| compound | symmetry | system | method | remark | result |
|---|---|---|---|---|---|
| NaLiZnGeSe4 | No. 7 | - | DFT-r2SCAN | - | elastic Debye temperature θD 201.0 K |
| Sr2LuPO6 | Fm-3m | - | DFT-PBEsol | - | elastic Debye temperature θD 566.5 K |
| Al2Ir | No. 123 | - | PET-OMAD-S (machine-learned potential) | - | elastic Debye temperature θD 397.7 K |
| K2TlAsBr6 | No. 146 | - | DFT-PBEsol | - | elastic Debye temperature θD 122.3 K |
| CsRbMg2Sb2 | No. 99 | - | DFT-PBEsol | - | elastic Debye temperature θD 178.2 K |
| YLuH4 | P4/mmm | 1 + 1 superlattice | DFT-PBEsol | - | elastic Debye temperature θD 430.8 K |
| Cu4SnPbSe6 | No. 8 | - | DFT-PBEsol | - | elastic Debye temperature θD 204.3 K |
| ScIn3Ga2N6 | P3m1 | - | DFT-PBEsol | - | elastic Debye temperature θD 433.9 K |
| Pt5Ge | No. 12 | - | DFT-PBEsol | - | elastic Debye temperature θD 212.8 K |
| K2AlO2F | No. 164 | - | DFT-PBEsol | - | elastic Debye temperature θD 549.9 K |
| Ba2PbV6O18 | No. 21 | - | DFT-PBEsol | - | elastic Debye temperature θD 297.5 K |
| CuSc2CrO6 | No. 12 | - | DFT-PBEsol | doubtful | elastic Debye temperature θD 444.9 K |
| PbZn3Se2Te2 | No. 6 | - | DFT-PBEsol | - | elastic Debye temperature θD 170.4 K |
| InGaS2Se | Cm | - | DFT-PBEsol | - | elastic Debye temperature θD 210.0 K |
| PbSbO2I | P21/m | - | DFT-PBEsol | - | elastic Debye temperature θD 139.0 K |
| Ga3PAsN | No. 44 | - | PET-OMAD-S (machine-learned potential) | - | elastic Debye temperature θD 388.0 K |
| Cd2Zn2SeTe3 | No. 25 | - | DFT-PBEsol | - | elastic Debye temperature θD 194.4 K |
| Mo2IrRh | No. 123 | - | DFT-HSE06 | - | elastic Debye temperature θD 502.6 K |
| GaAl3N2P2 | No. 35 | - | MACE-MPA-0 (machine-learned potential) | - | elastic Debye temperature θD 509.0 K |
| ScZr2Al | No. 123 | - | BEEF-vdW | - | elastic Debye temperature θD 331.1 K |
| PtCdAg2 | No. 187 | - | DFT-PBEsol | - | elastic Debye temperature θD 232.4 K |
| Sc4S3O5 | No. 8 | - | SevenNet-0 (machine-learned potential) | - | elastic Debye temperature θD 386.4 K |
| BeZn4Se4Te | No. 8 | - | DFT-PBEsol | - | elastic Debye temperature θD 283.4 K |
| In5GaN5As | No. 156 | - | DFT-PBEsol | - | elastic Debye temperature θD 296.1 K |
| CuAlSTe | No. 24 | - | DFT-PBEsol | - | elastic Debye temperature θD 292.3 K; hole effective mass mh* harmonically averaged over directions 0.320 m0 |
| B2NP | No. 31 | - | MACE-MPA-0 (machine-learned potential) | - | elastic Debye temperature θD 876.4 K |
| TiTaNbAl9 | Fmm2 | - | DFT-PBEsol | - | elastic Debye temperature θD 599.2 K |
| Al3BN2P2 | P3m1 | - | DFT-PBEsol | - | elastic Debye temperature θD 706.3 K |
| CsRbThSnS4 | No. 10 | - | DFT-PBEsol | - | elastic Debye temperature θD 226.7 K |
| CsRb4AgO2Te | P4/mmm | - | MACE-MPA-0 (machine-learned potential) | - | elastic Debye temperature θD 151.5 K |
| Sr2MgS3 | No. 164 | - | DFT-PBEsol | - | elastic Debye temperature θD 358.8 K |
| AgAlSnS4 | I-4 | - | DFT (LDA) | - | elastic Debye temperature θD 262.3 K |